According to r²SCAN+rVV10, Cs2HI in R-3m has a mean electron mass of 0.55 m_e.
According to r²SCAN+rVV10, SrSn$_4$Te$_5$ in Immm, orthorhombic has a bulk modulus of 44 GPa.
According to DFT (r2SCAN), Ba$_3$SrRh$_2$O$_9$ in P-3m1, trigonal has a field gradient Vzz (Sr) of -4.08 ×10²¹ V/m², a field gradient's asymmetry (Sr) of 0.00, a quadrupole coupling size (Sr) of 30.1 MHz, a highest NQR line (Sr) of 5.02 MHz, a field gradient Vzz (Rh) of -2.67 ×10²¹ V/m² and a field gradient's asymmetry (Rh) of 0.00.
According to r²SCAN+rVV10, ZrNAt in Pmmn, orthorhombic has a mean electron mass of 0.45 m_e.
According to DFT (r2SCAN), SrCa4Co2N4 in P4/ncc has a mean Bader basin volume (Sr) of 21.1 Å³, a mean Bader basin volume (Ca) of 14.0 Å³, a mean Bader basin volume (Co) of 23.2 Å³ and a mean Bader basin volume (N) of 19.5 Å³.
At the DFT (r2SCAN) level, FeNiIr2 in I4/mmm shows a states at the Fermi level per eV per atom of its element (Fe 3d) of 0.32, a states at the Fermi level per eV per atom of its element (Ni 3d) of 0.49 and a states at the Fermi level per eV per atom of its element (Ir 5d) of 0.62.
According to r²SCAN+rVV10, BaYAgTe$_3$ in Cmcm, orthorhombic has a field gradient Vzz (Ag) of 1.46 ×10²¹ V/m², a field gradient's asymmetry (Ag) of 0.78, a field gradient Vzz (Ba) of -2.23 ×10²¹ V/m², a field gradient's asymmetry (Ba) of 0.02, a quadrupole coupling size (Ba) of 12.7 MHz and a highest NQR line (Ba) of 6.35 MHz.
According to DFT (r2SCAN), YCu2Sn in P63/mmc has a plasma frequency of 4.17 eV, a rms Fermi velocity of 5.06 ×10⁵ m/s, a resistivity times mean free path of 15.9 ×10⁻¹⁶ Ω m², a lowest plasma frequency of 2.82 eV, a highest plasma frequency of 4.70 eV and a resistivity times mean free path along best axis of 12.8 ×10⁻¹⁶ Ω m².
According to DFT (r2SCAN), YZr$_3$ in Cmcm, orthorhombic has a field gradient Vzz (Y) of 8.11 ×10²¹ V/m² and a field gradient's asymmetry (Y) of 0.32.
At the DFT (r2SCAN) level, Rh5IrZn4 in P4/mmm shows a width of hyperbolic range of 0.00 eV and a mean interband ε2 from 800 to 2500 nm of 61.
At the DFT (r2SCAN) level, Sc$_8$Ni$_2$In in C2/m, monoclinic shows an energy of formation of -0.3 eV/atom.
According to DFT (r2SCAN), Gd$_3$SbO$_7$ in Cmcm, orthorhombic has a largest spin moment within a sphere of 6.88 μB, a mean spin splitting in the top 1 eV of filled states of 0.008 eV, a mean spin splitting in the bottom 1 eV of empty states of 0.003 eV and a best other order less best altermagnet of 0.0 meV per magnetic atom.